Simulation summary

r2SCAN meta-GGA predicts that Cd2C3 [C2/m] has a mass density of 5.729 g/cc, an average nearest-neighbour interatomic distance of 1.709 Å, a lattice constant a of 6.799 Å, a unit-cell edge length b of 3.970 Å, a unit-cell parameter c of 6.141 Å and a conventional unit cell angle β of 114.2 °. r2SCAN meta-GGA predicts that Tl2H2I3Br [Fmm2] has a mass density of 5.520 g/cc, an average nearest-neighbour interatomic distance of 2.256 Å, a lattice constant a of 8.267 Å, a unit-cell edge length b of 11.28 Å, a unit-cell parameter c of 11.24 Å and an average Br nearest-neighbor distance of 1.565 Å. r2SCAN meta-GGA predicts that Nb2CrMn [Fm-3m] (uniaxial strain ε = +1% along [001]) has a mass density of 8.379 g/cc, an average nearest-neighbour interatomic distance of 2.661 Å, a shortest Cr–neighbor distance in the first coordination shell of 2.661 Å, a longest center-to-vertex distance in the Cr coordination polyhedron of 2.661 Å and a mean ε_trans of -0.235 %. r2SCAN meta-GGA predicts that NiAs-type CoS [P63/mmc] has a mass density of 6.130 g/cc, an average nearest-neighbour interatomic distance of 2.310 Å, a lattice constant a of 3.299 Å, a unit-cell parameter c of 5.232 Å and an average of the 6 shortest interatomic distances from the Co site of 2.310 Å. In the lab, it shows a density of 5.95 g/cm³ and a = 3.37, c = 5.14 Å (β, NiAs type). r2SCAN meta-GGA gives TiOsCoGa [F-43m] a mass density of 11.53 g/cc, an average nearest-neighbour interatomic distance of 2.579 Å, a lattice constant a of 5.956 Å and an average of the 8 shortest interatomic distances from the Os site of 2.579 Å. r2SCAN meta-GGA predicts that Mg3PtSi3Ge2 [P-62m] has a mass density of 5.372 g/cc, an average nearest-neighbour interatomic distance of 2.614 Å, a lattice constant a of 6.657 Å, a unit-cell parameter c of 4.007 Å and an average of the 12 shortest interatomic distances from the Si site of 2.862 Å. DFT (PBEsol) predicts that SrRu3Ga2 [P6/mmm] has a mass density of 8.475 g/cc, an average nearest-neighbour interatomic distance of 2.658 Å, a lattice constant a of 5.450 Å, a unit-cell parameter c of 4.039 Å and an average of the 8 shortest interatomic distances from the Ru site of 2.643 Å. r2SCAN meta-GGA gives Nb4VGe [Amm2] a mass density of 8.207 g/cc, an average nearest-neighbour interatomic distance of 2.747 Å, a lattice constant a of 3.422 Å, a unit-cell edge length b of 4.378 Å, a unit-cell parameter c of 13.37 Å and an average distance between V and its 8 nearest neighbours of 2.770 Å. r2SCAN meta-GGA gives Ga3Al2N2Sb3 [I-4m2] a mass density of 5.403 g/cc, an average nearest-neighbour interatomic distance of 2.268 Å, a lattice constant a of 3.794 Å, a unit-cell parameter c of 28.04 Å and an average of the 4 shortest interatomic distances from the Sb site of 2.596 Å. r2SCAN meta-GGA gives TlAlO2 [P63/mmc] a mass density of 8.725 g/cc, an average nearest-neighbour interatomic distance of 2.058 Å, a lattice constant a of 2.940 Å, a unit-cell parameter c of 13.39 Å and an average of the 2 shortest interatomic distances from the Tl site of 2.405 Å. r2SCAN meta-GGA gives Ca3CdO4 [Pm-3m] a mass density of 4.542 g/cc, an average nearest-neighbour interatomic distance of 2.384 Å, a lattice constant a of 4.769 Å, an average distance between Ca and its 6 nearest neighbours of 2.384 Å and an average distance between Cd and its 6 nearest neighbours of 2.384 Å. r2SCAN meta-GGA gives KTlCu2Br3Cl [P1] a mass density of 4.493 g/cc, an average nearest-neighbour interatomic distance of 2.450 Å, a lattice constant a of 6.756 Å, a unit-cell edge length b of 6.756 Å, a unit-cell parameter c of 6.759 Å and an average Cl nearest-neighbor distance of 2.127 Å.